| crystal | space group | case | method | V/N [Å³/atom] |
|---|---|---|---|---|
| GeN₄Si₂ | P2₁/m | (001) biaxial strain, ε = +1% | SevenNet-0 (machine-learned potential) | 11.4 |